{"compound": "VNbSb₄", "space_group": "Cm", "method": "HISS", "density of states within about 0.2 eV of the Fermi level [states/eV per atom]": 0.106}
{"compound": "ordered Ga₀.₈Al₀.₂P₀.₂Sb₀.₈", "space_group": "Cm", "method": "DFT-r2SCAN", "density of states within about 0.4 eV of the Fermi level [states/eV per atom]": 0.042}
{"compound": "Pb₂VTi₅O", "space_group": "Cm", "method": "DFT (LDA)", "remark": "doubtful: it includes the strain energy of another functional's geometry", "energy of mixing from Ti6Pb2O and V6Pb2O in the P-3m1 structure [meV/atom]": -5.026}
{"compound": "W3MoCr2", "space_group": "P4/mmm", "method": "DFT-r2SCAN", "energy of formation [eV per atom]": 0.12}